Crystal	Symmetry	Case	Method	Remark	Result
V$_{12}$AuSi$_{3}$	Pmmm	Mn-for-vanadium substitution (site 4 of 5), 1 in 24	PBEsol	-	density of states within about 0.4 eV of the Fermi energy 1.146 states/eV per atom
AgZnHgGaS$_{2}$Se$_{2}$	Cm	-	PBEsol	-	average bond length from Hg to its 4 closest atoms 2.598 angstrom; average bond length from Zn to its 4 closest atoms 2.421 angstrom
MgSnP	P4/nmm	(100) surface, 13.1 Å film	r²SCAN	-	avg. NN distance r$_{NN}$ 2.511 angstrom; slab thickness d between the centres of the outermost atoms 11.27 angstrom; min. internuclear distance 2.442 angstrom
NbMo$_{8}$(110)	I4/mmm	13.3 Å film	HSE06	-	workfunction 4.53 eV
Ag2CdSiS3Te	Cm	(010) surface, 3.9 Å film	HSE06	-	theoretical band-gap energy 2.60 eV
La$_{2}$Co$_{3}$PtAs$_{4}$	P$\bar{4}$m2	-	PBEsol	-	unit-cell parameter a 4.192 angstrom; lattice parameter c 9.557 angstrom
CaAg$_{2}$ZnF$_{8}$	C2/m	-	PBEsol	without LO-TO splitting	maximum zone-center phonon frequency (no LO-TO splitting) 465 cm⁻¹
ScCu5Ga7	Cm	Al substituting for Ga (next to 4 Cu, 9 Ga and 1 Sc), 1 in 14	r²SCAN+SOC	-	density of states within about 0.4 eV of the Fermi energy 0.248 states/eV per atom
PbVAsO$_{6}$	P312	neutral O vacancy, 27-atom cell	PBEsol+DMFT	-	largest persistent d-electron local moment in the paramagnet 0.992 μ_B; largest equal-time local magnetic moment of any d shell 1.597 μ_B
TiSi2NbC4	P3m1	neutral O interstitial, 32-atom cell, from the pure elements	PBEsol	-	formation energy E$_{f}$ -1.58 eV
Au$_{5}$Ag$_{6}$Zn(001)	Immm	18.1 Å film	BEEF-vdW	doubtful	density of states within about 0.2 eV of the Fermi energy 0.297 states/eV per atom
HfCrRuAl(110)	F$\bar{4}$3m	6.6 Å film	AM05	-	workfunction 4.04 eV
BaCaLa$_{2}$Rh	P4/mmm	neutral Ba vacancy, 30-atom cell	r²SCAN	-	average outward relaxation of the first-neighbor shell around the defect -0.105 angstrom; maximum displacement of a host atom from its unrelaxed position 0.300 angstrom
Y$_{5}$Sn$_{3}$(101)	I4/mcm	5.4 Å film	PET-MAD-S 1.6 (machine-learned potential)	-	surface energy 1.02 J m⁻²
Ga$_{2}$S$_{2}$Te	Cc	-	HSEsol	-	theoretical smallest direct gap 2.585 eV; hole effective mass (harmonic mean over directions) 0.639 m_e
Sc2HfRu3	P4/mmm	(101) surface, 12.1 Å film	r²SCAN	-	surface energy 2.46 J m⁻²
Ti$_{3}$TaC$_{2}$N$_{2}$	R$\bar{3}$m	Zr-for-Ta substitution, 1 in 4	r²SCAN	-	substitution energy -0.10 eV
RbPS$_{3}$	Immm	Sb-for-P substitution, 1 in 8	r²SCAN	-	theoretical widest band gap in the vicinity of the Fermi level 1.915 eV; theoretical HOMO-LUMO energy gap ΔE$_{HL}$ 1.915 eV
Ca3Mg2In2	-	(001) film, about 10 Å thick (on the ordered crystal's own axes), with Li for the outermost Ca	PBEsol	-	avg. NN distance r$_{NN}$ 3.016 angstrom; vertical height h between the lowest and highest atoms 7.739 angstrom; substituent–host nearest-neighbor distance in the film 3.010 angstrom
Y$_{2}$NCl$_{3}$	Pbcn	neutral Cl vacancy (3-fold site), 24-atom cell, from the pure elements	LDA	doubtful: it includes the strain energy of another functional's geometry	formation energy E$_{f}$ 4.68 eV
InGa4AsSb4	Cm	(010) surface, 6.5 Å film	HSE06	-	E$_{vac}$ − E$_{CBM}$ 4.42 eV
Mg$_{4}$Rh$_{7}$As$_{6}$	Im$\bar{3}$m	Mn-for-Mg substitution, 1 in 8	PBEsol	-	substitution energy 1.48 eV
ordered Ba$_{2}$AuAs$_{0.5}$P$_{0.5}$	P2/m	-	r²SCAN	-	theoretical widest band gap in the vicinity of the Fermi level 0.777 eV; theoretical HOMO-LUMO energy gap ΔE$_{HL}$ 0.777 eV
Ir$_{2}$In$_{3}$	P$\bar{3}$m1	-	r²SCAN+SOC	-	cell volume per atom 19.5 Å³ per atom